Computed values

crystal & space group & functional & remark & mixing energy relative to HfTiNi$_4$ and HfTiW$_4$ in the F-43m structure [meV atom⁻¹] \\
\hline
HfTiNi$_2$W$_2$ & Imm2, orthorhombic & DFT (PBEsol) & doubtful: the cell and its end members may not have kept one structure & 148.4 \\